Computed values

When bis(ethylcyclopentadienyl)ruthenium adsorbed on a full inhibitor layer of (dimethylamino)trimethylsilane (bound by SiMe3(NMe2) → SiC4H12N* + CH3*; 0.9 per nm²) on bare amorphous Al2O3 (1.11 nm² cell, gas at 10 Pa) is calculated with transition-state theory on r2SCAN+rVV10 (remark: not checked against measurements; one patch of a glass that a learned potential made; with estimated vibrations), the log10(θ) at adsorption-desorption equilibrium for the intact molecule, 250 °C, reactions ignored is -3.4.

When acidic Si–O hydrolysis (cluster: Si(OSiH$_3$)$_2$(OCH$_3$)-OSiH$_3$, model for: SiO$_2$, etchant: aq. H$_3$O⁺) (with 3 extra explicit water molecules and 1 M etchant, via an associative route) is calculated with ωB97M-V/SMD//B3LYP-D4 (remark: this method missed its lab check; probably too high, as the hydronium must stay beside the bond), the electronic energy ΔE of the prereaction complex referenced to the free reactants is -38.1 kJ/mol, the electronic energy ΔE of transition state 1 (2 hydrogen transfers and Si–O bond formation) referenced to the free reactants is 20.7 kJ/mol, the electronic energy ΔE of the first intermediate (an adduct) with the separated reactants as zero is 14.7 kJ/mol, the relative electronic energy of the second intermediate (adduct, separated reactants set to zero) is 14.4 kJ/mol, the TS2 electronic energy (Si-O bond breaks, vs. free reactants) is 17.1 kJ/mol and the product complex (PC) electronic energy relative to infinitely separated reactants is -22.4 kJ/mol.

We ran r2SCAN+rVV10//rev-vdW-DF2 on dinickel silicide(011) surface in Pnma, orthorhombic (outer planes as cut: Ni2/Ni2/Si2/Si2 at depths of 0.0/0.9/1.0/1.9 Å, axes: 5.0 × 3.7 × 7.0 Å) (remark: not checked against measurements) and found that its E$_{vac}$ − E$_F$ is 4.64 eV. When Ni2Si (Pnma) is measured, the work function is 4.9 eV.

We ran r²SCAN on a Zn atom (bonded to 3 O; to 4 O without the defect; 2.50 Å from the defect) at an O vacancy (charge 0; the missing O was bonded to 2 In, 1 Ga and 1 Zn; nearest metals Ga at 1.4 Å, In at 2.0 Å, Zn at 2.5 Å, In at 2.7 Å and Zn at 3.2 Å) in InGaZnO$_4$ with an amorphous structure (remark: not checked against measurements; a learned potential made the glass; with the core hole its sign may differ) and found that its ΔE$_B$(Zn 1s, initial state) with respect to the pristine-film Zn average is 0.60 eV and its initial-state Zn 1s core-level shift (CLS) from the same atom's binding energy in the pristine structure is 0.81 eV.